With GGA-PBE, we obtain for a (11-20) slab of MgBi (about 9 Å thick, with Zn for the outermost Mg) an electronic density of states near the Fermi level (within about 0.2 eV) of 0.315 states/eV per atom. Calculations on the (001) surface of MnSe (Fm-3m) (7.7 Å film) with GGA-PBE yield an electronic density of states near the Fermi level (within about 0.2 eV) of 0.591 states/eV per atom, a spin polarization near the Fermi level of 7.81 % and a max. atomic spin moment ms of 3.971 μ_B. With GGA-PBEsol, we obtain for the SrPd2Ge2(100) surface (I4/mmm) (6.5 Å film) an electronic density of states near the Fermi level (within about 0.2 eV) of 0.510 states/eV per atom. Calculations on a (110) slab of FePt (about 8 Å thick, with Mo for the outermost Fe) with GGA-PBE (remark: doubtful) yield an electronic density of states near the Fermi level (within about 0.2 eV) of 0.885 states/eV per atom, a spin polarization near the Fermi level of -50.59 % and a max. atomic spin moment ms of 2.475 μ_B.